DFT results

Compound  Space group  System  Theory  Remark  Result  experiment
(110)-oriented Li₂RhGa surface  F4̄3m  8.4 Å film  PET-OMat-S (machine-learned potential)  -  surface energy per unit area 0.97 J/m2  -
(100)-oriented ordered Mg₀.₄Cd₀.₄Hg₀.₂Te₀.₂Se₀.₈ surface  C2  19.4 Å film  DFT-r2SCAN  doubtful: the cells may differ in a second way, such as a distortion that only some of them made, so their differences needn't come from the stated change  E_vac − E_VBM 5.83 eV  -
(112̄0)-oriented ZnInAlO₄ surface  R3m  6.6 Å film  WC  doubtful: it includes the strain energy of another functional's geometry  surface energy per unit area 1.33 J/m2  -
(112̄0)-oriented TiSiC₂ surface  P6₃mc  6.4 Å film  DFT-PBE  -  calculated band gap Eg 0.84 eV  -
TiTaCN  R3m  (11-20) surface, 9.2 Å film  DFT-PBEsol  -  surface energy per unit area 3.18 J/m2  -
ordered Mg₃SbP₀.₅As₀.₅  C2/m  -  DFT-PBEsol  -  E_f -0.34 eV atom⁻¹  -
CdBiO₂Cl  P2₁/m  two-dimensional crystal, 1 layer  PBE+D3(BJ)  -  cleavage energy 0.81 J/m2  -
(010)-oriented Pt₃Au₂Ag surface  Amm2  8.3 Å film  EAM (force field)  -  surface energy per unit area 1.66 J/m2  -
α-V2O5  Pmmn  -  PBE+D3(BJ)  -  calculated band gap Eg 1.85 eV  band gap 2.24 eV (single crystal, semiconducting state)
(101̄0)-oriented ordered Ge₀.₇₅Si₀.₂₅ surface  P6₃mc  13.7 Å film, hydrogen-capped  TPSS  -  E_vac − E_VBM 4.40 eV  -
ordered Ge₁.₅Sn₀.₅SiN₄  Pm  -  PBEsol+D3  doubtful  hole effective mass (harmonic mean over directions) 8.751 mₑ  -
(101̄0)-oriented CoZn surface  P6/mmm  7.1 Å film  DFT-PBE  -  workfunction 4.57 eV  -